MgZrPtAu [F-43m] was studied in r2SCAN, where its CIELAB lightness L* equals 72, its color coordinate a* equals 3, its CIELAB b* equals 5 and its C* (CIELAB color) equals 6. Rh$_{7}$Zr$_{3}$Si$_{4}$ [#12] was studied in r2SCAN, where its CIELAB lightness L* equals 78, its color coordinate a* equals 0.00, its CIELAB b* equals 1 and its C* (CIELAB color) equals 1. Within r2SCAN, Ga$_{2}$Ru$_{3}$W [#123] is found to have a CIELAB lightness L* of 78, a color coordinate a* of 1, a CIELAB b* of -1 and a C* (CIELAB color) of 2. W$_{2}$Sc$_{2}$C$_{3}$ [#12] was studied in r2SCAN, where its CIELAB lightness L* equals 74, its color coordinate a* equals -2, its CIELAB b* equals 3 and its C* (CIELAB color) equals 4. Within r2SCAN, Zn$_{2}$Rh$_{3}$Ti$_{2}$ [#12] is found to have a CIELAB lightness L* of 76, a color coordinate a* of 1, a CIELAB b* of -3 and a C* (CIELAB color) of 3. Within r2SCAN, PtNi$_{2}$Hf [#123] is found to have a CIELAB lightness L* of 82, a color coordinate a* of 0.00, a CIELAB b* of 0.00 and a C* (CIELAB color) of 0.00. Within r2SCAN, Heusler InAu$_{2}$Y [#225] is found to have a CIELAB lightness L* of 89, a color coordinate a* of -4, a CIELAB b* of 19 and a C* (CIELAB color) of 20. Within r2SCAN, Ru$_{5}$V$_{3}$ [#65] is found to have a CIELAB lightness L* of 86, a color coordinate a* of 0.00, a CIELAB b* of -1 and a C* (CIELAB color) of 1. Within r2SCAN, Zn$_{3}$Rh$_{3}$Mn [#166] is found to have a CIELAB lightness L* of 79, a color coordinate a* of 3, a CIELAB b* of 1 and a C* (CIELAB color) of 3. Within r2SCAN+rVV10, Zr$_{4}$SiTe$_{5}$ [#12] is found to have a CIELAB lightness L* of 70, a color coordinate a* of 1, a CIELAB b* of 9 and a C* (CIELAB color) of 9. AlIn$_{2}$Ba$_{2}$ [#12] was studied in r2SCAN, where its CIELAB lightness L* equals 75, its color coordinate a* equals -2, its CIELAB b* equals 0.00 and its C* (CIELAB color) equals 2. Within r2SCAN, AgCu$_{4}$ [#59] is found to have a CIELAB lightness L* of 86, a color coordinate a* of 2, a CIELAB b* of 8 and a C* (CIELAB color) of 8.